reaction Al(CH3CH(CH2)CH3)3* → Al(CH3CH(CH2)CH3)2* + CH3CH(CH2)CH3* on Al-terminated Al3Ti(110)
functional: harmonic transition-state theory on optB88-vdW//rev-vdW-DF2
remark: the same calculation in rev-vdW-DF2 missed its lab check on barriers
log10 of the forward rate coefficient in s⁻¹ at 200 °C: 12.0
log10 of the forward rate coefficient in s⁻¹ at 300 °C: 12.2
log10 of the forward rate coefficient in s⁻¹ at 400 °C: 12.2
log10 of the reverse rate coefficient in s⁻¹ per surface site at 300 °C, for unit coverages of the reacting species: 7.7
log10 of the reactive uptake coefficient per gas-surface collision at T = 300 °C: 0.0